When RbO3Br (11-20) [R3m, #160] (film thickness 12.3 Å) is calculated with PBE0@PBE, the ionization energy is 8.05 eV.

When the (11-20) surface of Al2PAs [P3m1] (5.9 Å film) is calculated with PBE+D3(BJ), the ionization energy is 5.55 eV.

We ran optB88-vdW on the (11-20) surface of TlAlPAs [P3m1] (4.1 Å film) and found that its ionization energy is 5.85 eV.

We ran GGA-PBE on GeSiO4 (010) [Cmmm, #65] (film thickness 12.4 Å) and found that its ionization energy is 7.79 eV.

When KLaC2O6 (010) [Cm, #8] (film thickness 5.2 Å) is calculated with GGA-PBEsol, the ionization energy is 6.27 eV.

When the (11-20) surface of BaMg2P2 [P-3m1] (11.0 Å film) is calculated with PBE+D4, the ionization energy is 4.05 eV.

When CuInSSe (11-20) [P3m1, #156] (film thickness 4.0 Å) is calculated with GGA-PBE, the ionization energy is 5.06 eV.

When zincblende AlP (110) [F-43m, #216] (film thickness 17.4 Å) is calculated with PBE0@PBE, the ionization energy is 6.55 eV.

When Ta2O5 (010) [Cmmm, #65] (film thickness 6.5 Å) is calculated with GGA-PBE, the ionization energy is 5.32 eV.

We ran PBE0 on the (100) surface of SrBiO2Cl [Cmcm] (11.4 Å film) and found that its ionization energy is 7.21 eV.

When CdZn2Se3 (11-20) [P3m1, #156] (film thickness 4.2 Å) is calculated with GGA-PBE, the ionization energy is 5.83 eV.

When ferroelectric LiTaO3 (11-20) (film thickness 5.1 Å) is calculated with GGA-PBE, the ionization energy is 6.24 eV.